Task: estimate the HSE06 hybrid DFT result for MnPbRbCl<sub>5</sub> (space group C2/c, No. 15).
Answer: computed energy gap 4.61 eV

Q: What does HSE06 hybrid DFT give for PaLaBa<sub>2</sub>S<sub>6</sub> (space group P2<sub>1</sub>/c, No. 14)?
A: The computed energy gap is 3.23 eV.

Q: What does HSE06 hybrid DFT give for Na<sub>4</sub>O<sub>6</sub> (space group Cc, No. 9)?
A: The computed energy gap is 0.19 eV.

Q: What does HSE06 hybrid DFT give for SnZnRbCs (space group P2<sub>1</sub>/m, No. 11)?
A: The computed energy gap is 0.85 eV.

Q: What does HSE06 hybrid DFT give for Cs2KRuO4 (space group I-4)?
A: The computed energy gap is 2.37 eV.

Q: What does r2SCAN+rVV10 give for SeI<sub>2</sub>Cl (space group P1, No. 1)?
A: The computed energy gap is 1.41 eV.

Q: What does r2SCAN+rVV10 give for AlHg<sub>2</sub>KSe<sub>4</sub> (space group I222, No. 23)?
A: The computed energy gap is 1.33 eV.

Task: estimate the HSE06 hybrid DFT result for LuAgS<sub>2</sub>O<sub>8</sub> (space group P2<sub>1</sub>/m, No. 11).
Answer: computed energy gap 5.08 eV